Q: What does PBE0-D3(BJ) give for the gas-phase reaction LaCp2(OH) → LaCp2 + OH?
A: The La-O distance to the leaving ligand in the reactant is 2.135 Å, the total Wiberg-Mayer bond order to the leaving ligand is 1.07, the relaxed force constant of the bond that breaks is 248 N/m, the Bader charge on the leaving ligand in the reactant is -0.73 e and the electronic dissociation energy to unrelaxed fragments is 515 kJ/mol.

Task: estimate the PBE0-D3(BJ) result for the gas-phase reaction LaCl3(thf) → LaCl3 + THF (thf: tetrahydrofuran).
Answer: La-O distance to the leaving ligand in the reactant 2.452 Å, total Wiberg-Mayer bond order to the leaving ligand 0.38, relaxed force constant of the bond that breaks 80 N/m, Bader charge on the leaving ligand in the reactant 0.07 e and electronic dissociation energy to unrelaxed fragments 135 kJ/mol

Task: estimate the PBE0-D3(BJ) result for the gas-phase reaction LaCp3(thf) → LaCp3 + THF (thf: tetrahydrofuran).
Answer: La-O distance to the leaving ligand in the reactant 2.631 Å, total Wiberg-Mayer bond order to the leaving ligand 0.26, relaxed force constant of the bond that breaks 49 N/m, Bader charge on the leaving ligand in the reactant 0.02 e and electronic dissociation energy to unrelaxed fragments 86 kJ/mol

Task: estimate the PBE0-D3(BJ) result for the gas-phase reaction La(acac)3 → La(acac)2 + acac (acac: acetylacetonato).
Answer: La-O distance to the leaving ligand in the reactant 2.400 Å, total Wiberg-Mayer bond order to the leaving ligand 0.92, Bader charge on the leaving ligand in the reactant -0.78 e and electronic dissociation energy to unrelaxed fragments 592 kJ/mol

Task: estimate the PBE0-D3(BJ) result for the gas-phase reaction La(OiPr)3 → La(OiPr)2 + OiPr.
Answer: La-O distance to the leaving ligand in the reactant 2.142 Å, total Wiberg-Mayer bond order to the leaving ligand 1.01, relaxed force constant of the bond that breaks 228 N/m, Bader charge on the leaving ligand in the reactant -0.71 e and electronic dissociation energy to unrelaxed fragments 454 kJ/mol